DFT results

F-terminated Si(100)-(2×1) (one F per dimer atom), etch step (*Si)SiF3 + HCl(g) → *SiH + SiClF3(g) (HCl breaking the last Si-Si back bond; once the site has reacted with 2 F2), A_cell = 1.18 nm² by transition-state theory on r2SCAN+rVV10 (remark: this method missed its lab check on barriers) => log10 of the rate of crossing the barrier in s⁻¹ (from the gas at 1 Torr, per free site, 25 °C) -22.3, log10 of the rate of crossing the barrier in s⁻¹ (from the gas at 1 Torr, per free site, 250 °C) -11.6, log10 of the rate of crossing the barrier in s⁻¹ (from the gas at 1 Torr, per free site, 600 °C) -5.7, log10 of the rate constant of crossing the barrier in s⁻¹ (from the adsorbed state, 25 °C) -15.7
amorphous SiO2 with 4.1 OH per nm², etch step (*O)2SiF2 + HF(g) → (*O)SiF3 + *OH (HF breaking the Si-O back bond, with a neighbouring group of the surface as the proton's relay), at a site where one Si atom starts bonded to F at 1.58, F at 1.58, O at 1.59, O at 1.61 Å, 1.45 nm² cell by transition-state theory on ωB97M-V//r2SCAN+rVV10 with a CCSD(T) cluster correction (remark: r2SCAN+rVV10 missed its lab check on barriers; one patch of a glass that a learned potential made; one site of one small amorphous model; the surface is metastable, as it has a lower form) => log10 of the rate of crossing the barrier in s⁻¹ (from the gas at 1 Torr, per free site, 25 °C) -32.4, log10 of the rate of crossing the barrier in s⁻¹ (from the gas at 1 Torr, per free site, 250 °C) -17.5, log10 of the rate of crossing the barrier in s⁻¹ (from the gas at 1 Torr, per free site, 600 °C) -9.6, log10 of the rate constant of crossing the barrier in s⁻¹ (from the adsorbed state, 25 °C) -30.6, log10 of the rate constant of crossing the barrier in s⁻¹ (from the adsorbed state, 250 °C) -12.2, log10 of the rate constant of crossing the barrier in s⁻¹ (from the adsorbed state, 600 °C) -2.4